- Ge3P4 [P-43m]: r²SCAN bulk modulus 64 GPa
- Ti4Mg8O7N5 [C2/m]: r²SCAN bulk modulus 200 GPa
- As4S5 [P21/m], (110) surface: r2SCAN+rVV10 surface energy 0.17 J/m²
- TaSm6O12 [R-3]: r²SCAN density 7.64 g/cm³, energy above competing phases 25 meV/atom
- Pd3CaO6 [Cmmm], temperature: 300: r²SCAN lattice thermal conductivity in its best direction at 300 K by the Boltzmann equation in r2SCAN 44.23 W/(m K), mean lattice thermal conductivity with one isotope of each element at 300 K by the Boltzmann equation in r2SCAN 42.34 W/(m K), share of the heat-carrying phonons' scattering that is by four-phonon collisions at 300 K by the Boltzmann equation in r2SCAN 5.1 %, free path beyond which half of the heat is carried at 300 K by the Boltzmann equation in r2SCAN 155.5 nm, lattice thermal conductivity along a at 300 K by the Boltzmann equation in r2SCAN 41.86 W/(m K), lattice thermal conductivity along b at 300 K by the Boltzmann equation in r2SCAN 35.03 W/(m K)
- MnZn3O4 [P-43m]: r2SCAN+U largest atomic moment 4.03 μB, magnetisation 0.00 T, lead of parallel spins over the best other order -3 meV per magnetic atom
- AlHg2AgTe4 [I-42m], temperature: 600, bands: hse06, carriers: electrons, doping: 19: phonons at Γ and the response to a field (r2SCAN+rVV10) static permittivity, as AMSET was given it 17.2, polar phonon's effective energy 10 meV
- Nb2CuC [P63/mmc]: GGA-PBEsol net magnetic moment 0.00 μB per atom